Simulation summary

At the r²SCAN level, an In atom (with a share of the trapped electrons; neighbours O at 2.12, 2.23, 2.38 and 2.51 Å; nearest metal Zn at 2.80 Å; 2.46 Å from the defect) at interstitial H (charge -1; as a hydroxyl; nearest metals Ga at 2.4 Å, In at 2.5 Å, Zn at 2.6 Å, In at 2.7 Å and Zn at 2.7 Å) in a-InGaZnO4 (cooling rate 270 K/ps) (remark: not checked against measurements; a learned potential made the glass; it may ionize in a larger cell; metals trap two of the electrons, and in HSE06 such forms are almost never as stable as charge +1; includes a lasting rearrangement of the glass; without the cell's charged background, about 0.2 eV higher per unit of positive charge; with the core hole its sign may differ) shows an initial-state ΔBE(In 1s) vs. the In mean in the defect-free film of 0.06 eV and an initial-state In 1s core-level binding energy shift relative to the same atom in the defect-free structure of 0.09 eV.